First-principles data

1. rubidium palladium phosphide Rb₂PdP₂ (space group Cmcm, no. 63): r2SCAN meta-GGA cell volume per atom 29.0 Å^3/atom
2. CdI2, Ag substituting for Cd in a sheet, 1 in 16: optPBE-vdW work function φ 6.18 eV
3. La₂PoH₄ (space group R-3m, no. 166): B3PW91 computed width of the largest electronic gap close to E_F 2.667 eV, computed HOMO-LUMO energy gap ΔE_HL 2.667 eV
4. Fe-Pt compound Fe₂Pt, (001) surface slab, about 11 Å thick, with Co for the outermost Fe: r2SCAN meta-GGA work function φ 4.65 eV
5. Sc-Ir-Cu-Zn compound Sc₄IrCu₂Zn (space group R-3m, no. 166): r2SCAN+D3(BJ)-ATM formation energy per atom -0.57 eV atom⁻¹
6. Pt3NiAl5 (space group P3m1), (11-20) surface, 4.1 Å film: r2SCAN meta-GGA work function φ 4.67 eV
7. Ga₃Al₃PAs₅ (space group Pmm2, no. 25), silicon-for-gallium substitution (next to 3 As and 1 P), 1 in 6: HSE06 hybrid DFT computed width of the largest electronic gap close to E_F 1.742 eV, computed HOMO-LUMO energy gap ΔE_HL 0.000 eV
8. Pt-In compound Pt₃In₂ (space group P6₃/mmc, no. 194), rhenium-for-platinum substitution, 1 in 24: r2SCAN meta-GGA a-axis lattice constant 5.605 angstrom, c 13.87 angstrom, average of the 11 shortest interatomic distances from the doping site 2.818 angstrom, volume change per atom 0.032 %